Computed values

r2SCAN predicts that orthorhombic NaRuO3 [Pnma] has a bulk modulus of 160 GPa. r2SCAN+rVV10 gives LiAl(SO3)2·10H2O [P1] a bulk modulus of 32 GPa. PBEsol predicts that ZrTa2N2 [P63/mmc] has a bulk modulus of 285 GPa. r2SCAN gives orthorhombic Ag2SiO3 [P2_12_12_1] a bulk modulus of 98 GPa. r2SCAN gives RuOs2O6 [P42/mnm] a bulk modulus of 290 GPa. r2SCAN gives Mn6Cu2Ga [I4/mmm] a bulk modulus of 99 GPa. r2SCAN+rVV10 predicts that trigonal Li6AlCl9 [P-31m] has a bulk modulus of 31 GPa. r2SCAN+rVV10 gives rhombohedral TlOsO3 [R-3] a bulk modulus of 47 GPa. r2SCAN+U gives MnFeO(PO4) [C2/c] a bulk modulus of 149 GPa. r2SCAN+rVV10 predicts that monoclinic KYSn4S10 [C2/m] has a bulk modulus of 31 GPa. PBEsol gives cubic MoRe2Si [Fm-3m] a bulk modulus of 315 GPa. r2SCAN predicts that tetragonal Fe3TiN4 [I-42m] has a bulk modulus of 171 GPa. r2SCAN gives monoclinic Y2MnNiSi2 [P2_1/m] a bulk modulus of 97 GPa. r2SCAN+rVV10 predicts that cubic Cs4CaCr3I12 [Im-3] has a bulk modulus of 21 GPa. r2SCAN+U gives triclinic CrV3O7 [P-1] a bulk modulus of 219 GPa. r2SCAN+U gives orthorhombic Be4Al5V3O16 [Pmn2_1] a bulk modulus of 227 GPa.